the second intermediate in the aqueous cleavage of the Ge-Ge bond of Ge(OH)3-GeH3 (a cluster model of germanium) by HF with H3O⁺, 3 further explicit waters, etchant at 1 mol/L, its parts already together, associative path; at this point: with the bond broken and a new group on the center / B3LYP-D4/C-PCM / d(Ge–Ge) for the bond to the leaving group 3.926 Å / Ge–F distance to the incoming group 1.754 Å / angle between the newly bound group and the leaving group at the reaction center 99 °